Simulation summary

Q: What does r2SCAN give for one additional F atom incorporated in an amorphous TiSi matrix (most stable position in a single cell, titanium neighbors at 2.07, 2.12, 2.13 and 2.16 Å) (remark: a most stable site has a host atom moved to another place, and a lower one may have been missed; a learned potential made the glass)?
A: The F Bader charge is -0.86 e, the approximate volume change per added F atom is 7.4 Å^3 and the largest displacement of any host atom (here Si) is 1.89 Å.

Task: estimate the HSE06 on r2SCAN geometries result for an O atom (bonded to 2 In and 1 Ga; 3.42 Å from the defect) at an O vacancy (charge +2; the missing O was bonded to 2 In and 1 Ga; nearest metals In at 2.2 Å, In at 2.2 Å, Ga at 2.3 Å, Ga at 3.5 Å and Ga at 3.5 Å) in amorphous In-Ga-O with In:Ga = 1:1 (remark: such values missed their lab check; a learned potential made the glass).
Answer: NQCC C_Q for ¹⁷O 5.88 MHz

Q: What does r2SCAN+rVV10//rev-vdW-DF2 give for the reaction Ni(CH2CHCH2)(CH2CHCH)* → Ni(CH2CHCH2)* + CH2CHCH* on Si-terminated NiSi2(111) (remark: this method puts whole depositions too far uphill)?
A: The reaction energy with each species adsorbed separately is -0.54 eV.

Task: estimate the optB88-vdW//rev-vdW-DF2 result for an adsorbed H atom on the mixed Co–Si termination of CoSi(100) in the presence of preadsorbed O (7.7 atoms nm⁻²) (cell cross-section 1.17 nm^2) (remark: the same calculation in rev-vdW-DF2 missed its lab check on clean surfaces; the surface itself rearranges; the layer rearranges into a lower form than its reference; an adsorbed state may be short-lived; the layer has a lower arrangement that the search missed).
Answer: E_form (ref. H₂(g)) -0.43 eV and weakening of adsorption relative to the clean surface (positive if weaker) -0.24 eV

Q: What does r2SCAN+rVV10 give for wurtzite Al₀.₇₅Sc₀.₂₅N with 2.08% Mg and 2.08% Hf on the cation sublattice (σ = 0, single SQS configuration, Al₃₄Sc₁₂HfMgN₄₈)?
A: The static dielectric tensor component ε_11 = ε_22 at constant strain (3 ∥ c) is 9.17 and the static dielectric constant along c at fixed strain is 12.23.

Task: estimate the r2SCAN result for an O atom (bonded to 1 In, 1 Ga and 2 Zn at 1.85 to 2.24 Å) in glassy InGaZnO₄ (quenched, defect-free, sample ID 2) (remark: such values missed their lab check; a learned potential made the glass; the sign means little, as η is near 1).
Answer: NQCC C_Q for ¹⁷O -2.71 MHz and quadrupole asymmetry parameter η 0.91

Q: What does CCSD(T)//ωB97X-D3(BJ) give for gaseous PMe2(iPr) (name: isopropyldimethylphosphine)?
A: The vertical ionisation energy (VIE) is 8.42 eV.

Task: estimate the ωB97M-V//r2SCAN+rVV10 result for the ligand transfer F* + AlCl(CH3)2 → CH3* + AlFCl(CH3), which hands CH3 to a top Hf atom (originally bonded to 6 F) on amorphous-state HfOF₂ (1.39 nm^2 surface supercell) (remark: not checked against measurements; one site of one small amorphous model).
Answer: adsorption energy of the unreacted molecule (negative = exothermic) -2.02 eV, reaction energy from the separated reactants to the separated products 0.37 eV, energy of the adsorbed product state with respect to the separated reactants -2.18 eV and product desorption energy 2.55 eV

Task: estimate the DD-r2SCAN result for the vacancy-Zr pair (V(Al)–Zr(Al)) in AlN (most stable geometry for each charge state) (remark: not checked against measurements).
Answer: minimum principal component of the elastic dipole tensor, charge state -1, Fermi level at the valence band maximum (positive for expansion) -3.5 eV, middle eigenvalue of the elastic dipole tensor, charge state -1, E_F at the valence band maximum (positive for lattice expansion) 24.1 eV and largest elastic dipole eigenvalue at charge -1, Fermi energy at the valence-band maximum (positive if the lattice expands) 25.6 eV

Task: estimate the transition-state theory on r2SCAN+rVV10 result for the reaction C5H14NSi* + H2O → SiMe3(NMe2) + OH* at a full inhibitor layer of (dimethylamino)trimethylsilane (bound by SiMe3(NMe2) → SiC5H14N* + ½ H2; 1.9 per nm²) on bare Ru(0001) (1.57 nm² cell, gas at 10 Pa) (remark: this method missed its lab check on layers' densities and losses; the loss may only thin the layer).
Answer: log10 of the net rate per site in s⁻¹ at 150 °C, ignoring competing reactions -2.7, log10 of the net rate per site in s⁻¹ at 250 °C, ignoring competing reactions -1.8, log10 of the net rate per site in s⁻¹ at 350 °C, ignoring competing reactions -1.2 and log10 of the net rate per site in s⁻¹ at 450 °C, ignoring competing reactions -0.7

Q: What does PBEsol + non-self-consistent spin-orbit coupling on rescaled r2SCAN geometries give for a free-standing 0.92 nm diameter [110] nanowire of TaP (I41md) (20 atoms per repeat, as Ta10P10)?
A: The N(E_F) is 0.568 states/(eV atom).

Task: estimate the PBE0-D3(BJ)//ωB97X-D3(BJ) result for the gas-phase dissociation InCl3(NCMe) → InCl3 + MeCN (NCMe: acetonitrile) (remark: not checked against measurements).
Answer: 0 K bond dissociation energy 0.92 eV

Q: What does PBEsol give for diffusion of the Co self-interstitial along the coincidence interface of Si-terminated CoSi2(111) with Ru(0001) (7:13 coincidence cell, rotation angle 5.2°, Ru strained by 2% and 2%) (remark: the same calculation in r2SCAN missed its lab check; an idealized interface)?
A: The barrier height for diffusive migration along [1̄01] is 2.71 eV, the barrier height for diffusive migration along [12̄1] is 2.71 eV, the lowest activation energy for migration along the boundary minus that in the bulk is 0.13 eV and the migration barrier in the easiest direction minus the bulk's, plus the segregation energy is -0.27 eV.

Task: estimate the r2SCAN+rVV10 on rescaled rev-vdW-DF2 geometries result for an adatom of hydrogen on the (111)-oriented iridium surface (1.7 × 10¹⁴ H atoms/cm², lowest-energy position) (remark: the same calculation in rev-vdW-DF2 missed its lab check on pure metals).
Answer: energy change per hydrogen atom adsorbed from H₂ gas (negative if energy is released) -0.58 eV

Task: estimate the ωB97M(2)//PBE0-D3(BJ) result for the gas-phase reaction In(NEtMe) → In + NEtMe (remark: not checked against measurements; spin-orbit coupling is treated only roughly).
Answer: bond dissociation enthalpy (BDE) at 298 K 248.4 kJ mol⁻¹

Q: What does transition-state theory on r2SCAN+rVV10 give for the reaction HfCp2Cl2 → C10H9Cl2Hf* + H* (by C-H scission, with the H going to the surface's N; HfCp2Cl2 = dichlorobis(cyclopentadienyl)hafnium) on clean TiN (100) facet (1.16 nm² supercell, gas pressure 10 Pa) (remark: this method missed its lab check on sticking probabilities; with estimated vibrations)?
A: The log10 of the forward prefactor in s⁻¹ at 250 °C, with the adsorbed state as the initial state is 12.3 and the log10 k_fwd (k_fwd in s⁻¹, adsorbed reactant) at 250 °C is 4.7.